First-principles data

## Fe3Te2 in Ibam
r²SCAN+rVV10 results
average volume per atom: 20.6 Å^3/atom